Simulation summary

ScZr2Ni3 (P4/mmm, #123) was studied in DFT-r2SCAN, where its CIE L* equals 71, its color coordinate a* equals 1, its CIELAB b* (+ yellow, − blue) equals 2 and its chroma C* equals 3.
Ti2CuSi2 (C2/m) was studied in DFT-r2SCAN, where its CIE L* equals 75, its color coordinate a* equals 0.00, its CIELAB b* (+ yellow, − blue) equals 3 and its chroma C* equals 3.
Within DFT-r2SCAN, NiPd4Ag2 (Cmmm, #65) is found to have a CIE L* of 84, a color coordinate a* of 0.00, a CIELAB b* (+ yellow, − blue) of 3 and a chroma C* of 3.
BaPtIn (P213) was studied in DFT-r2SCAN, where its CIE L* equals 73, its color coordinate a* equals -7, its CIELAB b* (+ yellow, − blue) equals 5 and its chroma C* equals 8.
Within DFT-r2SCAN, Ta4Mo3Rh (Pmmm, #47) is found to have a CIE L* of 83, a color coordinate a* of -2, a CIELAB b* (+ yellow, − blue) of 7 and a chroma C* of 7.
Within DFT-r2SCAN, MnAuAl2 (P4/mmm, #123) is found to have a CIE L* of 82, a color coordinate a* of 2, a CIELAB b* (+ yellow, − blue) of 1 and a chroma C* of 2.
In6Ga2Bi (C2/m, #12) was studied in DFT-r2SCAN, where its CIE L* equals 94, its color coordinate a* equals 0.00, its CIELAB b* (+ yellow, − blue) equals 0.00 and its chroma C* equals 0.00.
Within DFT-r2SCAN, Y2RuIrGa (Imm2) is found to have a CIE L* of 74, a color coordinate a* of 4, a CIELAB b* (+ yellow, − blue) of -1 and a chroma C* of 4.